1. Hg₂Cd₂ZnSe₅ (C2, no. 5): HSE06 computed band gap 0.93 eV
2. NaSr₃SbO₆ (R3̄c, no. 167): HSE06 computed band gap 4.82 eV
3. BaSr₂(PO₄)₂ (R3̄m, no. 166): r2SCAN volume 13.3 Å³ per atom
4. AgMg₂AlTe₄ (I4̄2m, no. 121): GW (G0W0@r2SCAN) computed band gap 3.18 eV
5. Co4Al (I4/m): r2SCAN volume 11.3 Å³ per atom
6. Zn₂(BO₃)(OH) (P2₁, no. 4): r2SCAN+rVV10 bulk modulus 36 GPa
7. Sb2(SeO3)2(SeO4) (C2/c), (310) surface: r2SCAN surface energy 0.19 J/m²
8. TaW₄Si₁₀ (I4/mmm, no. 139): r2SCAN bulk modulus 226 GPa
9. Ti₅SnSb₂ (I4/mcm, no. 140): r2SCAN formation energy -0.52 eV per atom
10. Eu₂Pd₃AuGe₄ (P4̄m2, no. 115): r2SCAN density 9.44 g/cm³, cohesive energy 4.27 eV/atom, states at Fermi level 0.647 per eV per atom
11. Bi2O2S (Pnnm), (010) surface: r2SCAN+rVV10 (remark: may be polar) surface energy 1.55 J/m²
12. Ba₆Ca₇H₂₆ (C2/m, no. 12): HSE06 computed band gap 3.37 eV